## Al3Pt2 (P-3m1, no. 164), 0.2 at% Pt above stoichiometry
PBEsol + transition-state theory with r²SCAN vibrations results
remark: the same calculation in r2SCAN missed its lab check on diffusion in compounds; a lower path may exist
local Arrhenius slope −k_B ∂ln D/∂(1/T) at 300 °C for net-transport, non-tracer D of Pt along c: 3.06 eV
log10 of the mass-transport (non-tracer) diffusion coefficient of Pt along the c axis in cm²/s at 100 °C: -43.4
log10 of the mass-transport (non-tracer) diffusion coefficient of Pt along the c axis in cm²/s at 300 °C: -29.7
log10 of the mass-transport (non-tracer) diffusion coefficient of Pt along the c axis in cm²/s at 400 °C: -25.7

## PtAl (P213), 0.2 at.% excess Pt
r²SCAN + transition-state theory with r²SCAN vibrations results
remark: this method missed its lab check on diffusion in compounds; a lower path may exist
Arrhenius activation energy of the Pt net-transport diffusion coefficient (not the tracer one) at 300 °C: 1.78 eV
log₁₀ of the Pt diffusivity for net mass transport (not the tracer diffusivity) in cm²/s at 100 °C: -28.8
log₁₀ of the Pt diffusivity for net mass transport (not the tracer diffusivity) in cm²/s at 300 °C: -20.4
log₁₀ of the Pt diffusivity for net mass transport (not the tracer diffusivity) in cm²/s at 400 °C: -18.1
pre-exponential factor of the net-transport (not tracer) diffusion coefficient of Pt: 2e-05 cm²/s
diffusion activation volume of Pt, net mass transport rather than tracer: 0.81 atomic volumes

## Pt2Si (I4/mmm), stoichiometric crystal
r²SCAN + transition-state theory with r²SCAN vibrations results
remark: this method missed its lab check on diffusion in compounds; a lower path may exist
local Arrhenius slope −k_B ∂ln D/∂(1/T) at 300 °C for net-transport, non-tracer D of Pt along c: 2.99 eV
log10 of the mass-transport (non-tracer) diffusion coefficient of Pt along the c axis in cm²/s at 100 °C: -41.5
log10 of the mass-transport (non-tracer) diffusion coefficient of Pt along the c axis in cm²/s at 300 °C: -27.4
log10 of the mass-transport (non-tracer) diffusion coefficient of Pt along the c axis in cm²/s at 400 °C: -23.5
pre-exponential factor of the net-transport (non-tracer) diffusion coefficient of Pt along the c axis: 0.07 cm²/s
activation volume for net-transport (non-tracer) diffusion of Pt along the c axis: 0.84 atomic volumes